Calculated properties

Crystal & System & Method & Remark & r(Ru-H) [angstrom] & Shortest Ru–Ru bond [angstrom] & Maximum bond distance r_max(Ru–Ru) [angstrom] & Bond length between surface Ru and adsorbate C [angstrom] \\
\hline
bare Ru(0001) & surface Ru atom (bonded to H and 9 Ru, and to C of the adsorbate; level with the adsorbate-free surface's top heavy atom; one of 2 alike) beside the adsorbed product of the step ZnEt2 → ZnEt* + Et*, coverage 0.99 per nm² & r²SCAN+rVV10 & the product may have lower forms & 1.95 & 2.59 & 2.75 & 2.36 \\